| Formula | Symmetry | Method | rms vibrational amplitude of O in the a direction at 298 K [Å] | u_rms(O) along b at 298 K [Å] | Root-mean-square displacement of oxygen along the c axis at 298 K [Å] |
|---|---|---|---|---|---|
| CaLaMnMoO₆ | Pc | r2SCAN+U | 0.091 | 0.089 | 0.094 |